## PbTe2 (Pa-3)
r2SCAN+rVV10 results
rms vibrational amplitude of lead along a single axis at T = 0 K: 0.046 Å
rms vibrational amplitude of tellurium along a single axis at T = 0 K: 0.050 Å

## KGdS2 (R-3m)
r2SCAN+rVV10 results
rms vibrational amplitude of potassium along a single axis at T = 0 K: 0.059 Å
rms vibrational amplitude of gadolinium along a single axis at T = 0 K: 0.035 Å
rms vibrational amplitude of sulfur along a single axis at T = 0 K: 0.052 Å

## IrPTe (Pbca)
r²SCAN results
rms vibrational amplitude of iridium along a single axis at T = 0 K: 0.026 Å
rms vibrational amplitude of phosphorus along a single axis at T = 0 K: 0.041 Å
rms vibrational amplitude of tellurium along a single axis at T = 0 K: 0.030 Å

## Sr2CuWO6 (I4/m)
r²SCAN results
rms vibrational amplitude of strontium along a single axis at T = 0 K: 0.042 Å
rms vibrational amplitude of copper along a single axis at T = 0 K: 0.039 Å
rms vibrational amplitude of tungsten along a single axis at T = 0 K: 0.027 Å
rms vibrational amplitude of oxygen along a single axis at T = 0 K: 0.060 Å

## B19 VPt
r²SCAN results
rms vibrational amplitude of vanadium along a single axis at T = 0 K: 0.040 Å
rms vibrational amplitude of platinum along a single axis at T = 0 K: 0.027 Å

## Mn(NO3)2 (manganese dinitrate) (Pa-3)
r2SCAN+U results
rms vibrational amplitude of manganese along a single axis at T = 0 K: 0.054 Å
rms vibrational amplitude of nitrogen along a single axis at T = 0 K: 0.058 Å
rms vibrational amplitude of oxygen along a single axis at T = 0 K: 0.074 Å

## YScS3 (Pnma)
r²SCAN results
rms vibrational amplitude of yttrium along a single axis at T = 0 K: 0.044 Å
rms vibrational amplitude of scandium along a single axis at T = 0 K: 0.046 Å
rms vibrational amplitude of sulfur along a single axis at T = 0 K: 0.053 Å

## Sr2SnN2 (Cmce)
r²SCAN results
rms vibrational amplitude of strontium along a single axis at T = 0 K: 0.041 Å
rms vibrational amplitude of tin along a single axis at T = 0 K: 0.036 Å
rms vibrational amplitude of nitrogen along a single axis at T = 0 K: 0.062 Å

## SrMgB2O5 (P21/c)
r²SCAN results
rms vibrational amplitude of strontium along a single axis at T = 0 K: 0.041 Å
rms vibrational amplitude of magnesium along a single axis at T = 0 K: 0.050 Å
rms vibrational amplitude of boron along a single axis at T = 0 K: 0.053 Å
rms vibrational amplitude of oxygen along a single axis at T = 0 K: 0.059 Å

## ZrSiTe (P4/nmm)
r2SCAN+rVV10 results
rms vibrational amplitude of zirconium along a single axis at T = 0 K: 0.034 Å
rms vibrational amplitude of silicon along a single axis at T = 0 K: 0.049 Å
rms vibrational amplitude of tellurium along a single axis at T = 0 K: 0.035 Å

## BaSrAuAs (F-43m)
r2SCAN+rVV10 results
rms vibrational amplitude of barium along a single axis at T = 0 K: 0.041 Å
rms vibrational amplitude of strontium along a single axis at T = 0 K: 0.048 Å
rms vibrational amplitude of gold along a single axis at T = 0 K: 0.044 Å
rms vibrational amplitude of arsenic along a single axis at T = 0 K: 0.047 Å

## Ba2ZnBiAs (P2_1/m)
r2SCAN+rVV10 results
rms vibrational amplitude of barium along a single axis at T = 0 K: 0.043 Å
rms vibrational amplitude of zinc along a single axis at T = 0 K: 0.051 Å
rms vibrational amplitude of bismuth along a single axis at T = 0 K: 0.039 Å
rms vibrational amplitude of arsenic along a single axis at T = 0 K: 0.046 Å

## MgHgSn2P4 (I-4)
r2SCAN+rVV10 results
rms vibrational amplitude of magnesium along a single axis at T = 0 K: 0.060 Å
rms vibrational amplitude of mercury along a single axis at T = 0 K: 0.043 Å
rms vibrational amplitude of tin along a single axis at T = 0 K: 0.039 Å
rms vibrational amplitude of phosphorus along a single axis at T = 0 K: 0.051 Å

## KAuO (I4/mmm)
r²SCAN results
rms vibrational amplitude of potassium along a single axis at T = 0 K: 0.060 Å
rms vibrational amplitude of gold along a single axis at T = 0 K: 0.037 Å
rms vibrational amplitude of oxygen along a single axis at T = 0 K: 0.060 Å

## Hg3CdTe4 (Pmn2_1)
r2SCAN+rVV10 results
rms vibrational amplitude of mercury along a single axis at T = 0 K: 0.051 Å
rms vibrational amplitude of cadmium along a single axis at T = 0 K: 0.051 Å
rms vibrational amplitude of tellurium along a single axis at T = 0 K: 0.044 Å

## type-II clathrate elemental silicon (Fd-3m)
r²SCAN results
rms vibrational amplitude of silicon along a single axis at T = 0 K: 0.049 Å